Calculated properties

C11H11CuNO7 [P-1]
functional: r2SCAN+rVV10
stiffness coefficient c$_{24}$: -4.8 GPa
stiffness coefficient c$_{25}$: -0.2 GPa
stiffness coefficient c$_{26}$: -18.5 GPa
stiffness coefficient c$_{34}$: -5.6 GPa
stiffness coefficient c$_{35}$: -4.6 GPa
stiffness coefficient c$_{36}$: -3.5 GPa

monoclinic RhPt$_{2}$Zn$_{6}$ [C2/m]
functional: r2SCAN
stiffness coefficient c$_{11}$: 227 GPa
stiffness coefficient c$_{12}$: 139 GPa
stiffness coefficient c$_{13}$: 88.8 GPa
stiffness coefficient c$_{22}$: 218 GPa
stiffness coefficient c$_{23}$: 106 GPa
stiffness coefficient c$_{33}$: 214 GPa

hexagonal V$_{4}$AuGeC$_{2}$ [P$\bar{6}$m2]
functional: r2SCAN
stiffness coefficient c$_{11}$: 311 GPa
stiffness coefficient c$_{12}$: 135 GPa
stiffness coefficient c$_{13}$: 151 GPa
stiffness coefficient c$_{33}$: 319 GPa
stiffness coefficient c$_{44}$: 91.2 GPa

orthorhombic La$_{2}$CoPtGe$_{4}$ [Amm2]
functional: r2SCAN
stiffness coefficient c$_{44}$: 57.8 GPa
stiffness coefficient c$_{55}$: 58.9 GPa
stiffness coefficient c$_{66}$: 41.2 GPa

trigonal Ca$_{2}$RhC$_{2}$ [P$\bar{3}$m1]
functional: r2SCAN
stiffness coefficient c$_{11}$: 99.1 GPa
stiffness coefficient c$_{12}$: 47.0 GPa
stiffness coefficient c$_{13}$: 29.7 GPa
stiffness coefficient c$_{33}$: 376 GPa
stiffness coefficient c$_{44}$: 12.7 GPa
stiffness coefficient c$_{14}$: -6.6 GPa

V2CoIr [P4/mmm]
functional: r2SCAN
stiffness coefficient c$_{11}$: 294 GPa
stiffness coefficient c$_{12}$: 189 GPa
stiffness coefficient c$_{13}$: 224 GPa
stiffness coefficient c$_{33}$: 361 GPa
stiffness coefficient c$_{44}$: 135 GPa
stiffness coefficient c$_{66}$: 114 GPa

triclinic C$_{11}$H$_{16}$ClNO$_{2}$ [P$\bar{1}$]
functional: r2SCAN+rVV10
stiffness coefficient c$_{11}$: 21.2 GPa
stiffness coefficient c$_{12}$: 12.1 GPa
stiffness coefficient c$_{13}$: 11.2 GPa
stiffness coefficient c$_{22}$: 23.5 GPa
stiffness coefficient c$_{23}$: 15.7 GPa
stiffness coefficient c$_{33}$: 21.5 GPa

CaAl2Si2-type BaMg$_{2}$As$_{2}$ [P$\bar{3}$m1]
functional: r2SCAN+rVV10
stiffness coefficient c$_{11}$: 97.0 GPa
stiffness coefficient c$_{12}$: 27.3 GPa
stiffness coefficient c$_{13}$: 27.3 GPa
stiffness coefficient c$_{33}$: 99.3 GPa
stiffness coefficient c$_{44}$: 42.9 GPa
stiffness coefficient c$_{14}$: 7.7 GPa

monoclinic MnNiP$_{4}$ [P2/m]
functional: r2SCAN
stiffness coefficient c$_{46}$: 2.0 GPa

rhombohedral CaTi$_{4}$Te$_{8}$ [R$\bar{3}$m]
functional: r2SCAN+rVV10
stiffness coefficient c$_{11}$: 75.9 GPa
stiffness coefficient c$_{12}$: 20.5 GPa
stiffness coefficient c$_{13}$: 18.1 GPa
stiffness coefficient c$_{33}$: 36.7 GPa
stiffness coefficient c$_{44}$: 17.3 GPa
stiffness coefficient c$_{14}$: -7.9 GPa

orthorhombic La$_{5}$In$_{2}$Si [Pbam]
functional: r2SCAN
stiffness coefficient c$_{44}$: 28.8 GPa
stiffness coefficient c$_{55}$: 28.5 GPa
stiffness coefficient c$_{66}$: 15.2 GPa

monoclinic VCr$_{4}$Ga [C2/m]
functional: r2SCAN
stiffness coefficient c$_{46}$: 0.4 GPa